| Crystal | Case | Method | Remark | log10 k_fwd (s⁻¹) at 200 °C | log10 k_fwd (s⁻¹) at 300 °C | log10 k_fwd (s⁻¹) at 400 °C |
|---|---|---|---|---|---|---|
| the reaction AlH(CH3)2* → AlH(CH3)* + CH3* on Al/Ir-terminated IrAl(110) precovered with 3.9 Al per nm² | 1.02 nm² cell | harmonic transition-state theory on r²SCAN+rVV10//rev-vdW-DF2 | the same calculation in rev-vdW-DF2 missed its lab check on clean surfaces' barriers; it may split as it lands; the saddle is mainly another motion than the bond's breaking | 6.6 | 7.6 | 8.3 |